Within rev-vdW-DF2, an ordered monolayer of the phosphonic acid C12H24F3O3P (R-PO(OH)2 → RPO3H* + ½ H2, R = 12,12,12-trifluorododecyl) on bare (111)-oriented iridium surface (molecular coverage 3.93 nm⁻², 1 per periodic cell) is found to have a number of gauche defects in the tails of 0 per cell, a ⟨N_bonds⟩ (molecule–surface) of 2 per molecule and a mean O_ads–Ir_surf bond length of 2.17 angstrom.
Within rev-vdW-DF2, an ordered monolayer of the thiol C4H10S (R-SH → RS* + H*, R = butyl, H* on a surface anion) on bare tetragonal SrTiO3(001), SrO-ended (molecular coverage 3.3 nm⁻², 1 per periodic cell) is found to have a number of gauche defects in the tails of 0 per cell, a ⟨N_bonds⟩ (molecule–surface) of 2 per molecule and a mean S_ads–Sr_surf bond length of 3.01 angstrom.